Calculated properties

## ordered In0.6Ga0.4P in Cm
PBEsol results
a-axis length: 6.975 Å
unit-cell parameter b: 4.041 Å
length of lattice vector c: 16.65 Å
density: 4.564 g cm⁻³
avg. NN distance r_NN: 2.427 Å
average distance from Ga to its 4 nearest neighbors: 2.413 Å

## ordered HfTaS0.5Se3.5 in P3m1, neutral vacant selenium site (Va_Se) (site 4 of 7), 36 atoms per supercell
r²SCAN results
remark: doubtful: the cell's symmetry or starting geometry may have kept it from a lower structure
electronic DOS in a window of about ±0.4 eV centered on the Fermi energy: 0.484 states/eV per atom

## GeAsF5 in P1
LDA results
remark: doubtful
m_h* (harmonic average over directions): 2.642 mₑ

## HfRhNiZn intermetallic in I-4m2
MACE-MPA-0 (machine-learned potential) results
VRH shear modulus G: 48.90 GPa
Hill Young's modulus E_H: 133.8 GPa
c11: 215.6 GPa
c12: 124.9 GPa
c13: 161.5 GPa
c33: 200.3 GPa

## Co3Zn intermetallic in P4/mmm
LDA results
electronic DOS in a window of about ±0.2 eV centered on the Fermi energy: 1.256 states/eV per atom
average Fermi velocity: 2.440 10⁵ m/s
spin polarisation in the vicinity of the Fermi level: -65.61 %
highest spin moment of any atom: 1.559 μ_B

## MgTb intermetallic in Pm-3m
HSE06 results
calculated E_gap: 0.00 eV

## GaAlSe2, Bi substituting for Se (next to 3 Ga) in a sheet, 12.5% Bi
vdW-DF2 results
remark: doubtful
electron work function: 4.83 eV

## beta-H2CoO2, freestanding sheet, N = 2 layers
r²SCAN+rVV10 results
calculated E_gap: 0.00 eV

## Ta2MoGe2Si4 in C2
HSE06 results
calculated E_gap: 0.00 eV

## AgBGeO4 in I-4
r²SCAN results
remark: doubtful
m_h* (harmonic average over directions): 3.283 mₑ

## Ta2MnFe intermetallic in Fm-3m
r²SCAN results
calculated E_gap: 0.00 eV

## Cs5HF4 in I4/m, (110) surface, 13.4 Å film
HSE06 results
calculated E_gap: 3.23 eV

## alpha-V2O5 in Pmmn
HSE06 results
calculated max. energy gap near E_F: 3.419 eV
calculated energy gap between occupied and unoccupied states: 3.419 eV
expt.: band gap 2.3 eV

## AuCr4GaS8 in F-43m, neutral Cr vacancy, 28-atom cell, from the pure elements
WC results
remark: not the ground state; doubtful: it includes the strain energy of another functional's geometry
formation energy: 3.35 eV

## VPt3 in P21/m, (001) surface, 8.9 Å film
HSE06 results
total magnetic moment per atom: 0.33 μ_B/atom

## TiTaWRu intermetallic in P4mm, (110) facet, film thickness 8.9 Å
r²SCAN results
calculated E_gap: 0.00 eV

## YSeF (11-20) in P6_3/mmc, film thickness 5.9 Å
r²SCAN+SOC results
surface energy: 0.89 J/m^2

## Mg6ZnGa intermetallic in Fmmm, magnesium-site indium (In_Mg) (next to 2 Ga, 8 Mg and 2 Zn), substitution level 1/24
r²SCAN results
substitutional energy: -0.09 eV

## Mg6Si2N (111) in Fm-3m, film thickness 9.8 Å
HSE06 results
calculated E_gap: 0.58 eV

## hexagonal Ti3Sn, tin-site gold (Au_Sn), substitution level 1/6
MS-B86bl results
remark: doubtful: it includes the strain energy of another functional's geometry
substitutional energy: 0.24 eV

## Ag4HgGe2S7 in Cc, Bi substituting for S (site 2 of 7), 1 in 14
optB88-vdW results
remark: doubtful
net spin magnetization integrated over the cell: 0.221 μ_B
highest spin moment of any atom: 0.075 μ_B

## LaNbPO in P4/nmm, oxygen-site sulfur (S_O), substitution level 1/8
PBEsol results
substitutional energy: 4.35 eV

## Cu3Au-type TaIr3 (311), film thickness 5.9 Å
LDA results
electron work function: 4.43 eV

## Ti6Nb3Fe2Co intermetallic in Cmmm
PBEsol results
ΔE_mix vs. P4/mmm Ti2NbCo and P4/mmm Ti2NbFe: 4.652 meV/atom
Poisson's ratio (Hill): 0.366
v_L (polycrystal): 5.739 km/s
transverse elastic wave velocity in the polycrystal: 2.635 km/s
Debye temperature (elastic): 360.6 K